{"compound": "a bilayer of H-WSTe (Te-W-S from the bottom) on H-WSTe (S-W-Te from the bottom) midway between AbA BcB and AbA CaC stacking", "system": "sites lettered from the bottom, anions in capitals", "method": "rev-vdW-DF2 in Quantum ESPRESSO on VASP's geometries", "remark": "not checked against measurements; sensitive to the choice of valence shells", "total energy minus that of the AbA BcB stacking sequence [meV per unit cell]": 12.42}